Calculated properties

We ran r²SCAN on hexagonal intermetallic La$_3$RhIr$_2$Sn$_3$ in P-62m and found that its iridium electric field gradient (V$_{zz}$) is 37.6 ×10²¹ V/m², its iridium electric field gradient (EFG) asymmetry parameter is 0.00, its magnitude of the Ir quadrupole coupling constant is 741 MHz and its highest-frequency Ir NQR line is 371 MHz. We ran r²SCAN on hexagonal samarium cobalt boride Sm$_2$Co$_7$B$_3$ in P6/mmm and found that its Drude plasma energy ħΩ_p is 2.10 eV, its Fermi-surface rms average of v$_F$ is 2.22 ×10⁵ m/s, its product of resistivity and mean free path is 27.9 ×10⁻¹⁶ Ω m², its ω$_p$,min is 1.96 eV, its maximum plasma frequency is 2.36 eV and its ρ$_{0λ}$ along the best axis is 26.8 ×10⁻¹⁶ Ω m².